DFT results

| Crystal | Theory | Remark | Result |
|---|---|---|---|
| gas-phase oxidative addition CoCp(CO) + N2H4 → Co(NH2)2Cp(CO) | ωB97X-D3(BJ) | - | distance between the formerly bonded N atoms in the product 2.62 Å; product-state N–N bond order from Mayer analysis (bond broken in the reaction) 0.00; Co-N distance (shorter new bond in the product) 1.91 Å; Co-N Mayer bond order (shorter new bond in the product) 0.99; Co-N distance (longer new bond in the product) 1.92 Å; Co-N Mayer bond order (longer new bond in the product) 0.97 |
| Ag adsorbed on a freestanding phosphorene monolayer | r2SCAN+rVV10 | such values missed their lab check | (+/0) thermodynamic transition level above the valence band edge 0.49 eV; (+/0) thermodynamic transition level below the conduction band edge 0.54 eV; position of the +1/0 defect transition level relative to E_vac -4.70 eV |